Simulation summary

copper dialuminide (I4/mcm), randomly distributed Cu vacancies, 11.9 per 100 lattice sites, or 36% of the Cu sites by DFT (PBEsol) (remark: a cell changed shape, which a film might not allow) -> typical nearest-neighbour Cu–Cu separation 2.48 Å, typical d_NN(Cu→Al) 2.45 Å, typical nearest-neighbour Al–Al separation 2.73 Å
IrAl (Pm-3m), randomly placed Cu atoms on Al sites, 2.8 per 100 lattice sites, or 6% of the Al sites by DFT (PBEsol) -> typical nearest-neighbour Cu–Cu separation 4.37 Å, typical d_NN(Cu→Al) 2.94 Å, typical d_NN(Cu→Ir) 2.59 Å, typical nearest-neighbour Al–Al separation 2.98 Å, typical d_NN(Al→Ir) 2.56 Å, typical nearest-neighbour Ir–Ir separation 2.97 Å
non-crystalline Cu50Si50, melt-quenched by DFT (PBEsol) (remark: a learned potential made the glass) -> typical distance from each Cu atom to its closest Cu neighbor 2.47 Å, representative nearest-Si distance for Cu atoms 2.36 Å, typical distance from each Si atom to its closest Si neighbor 2.37 Å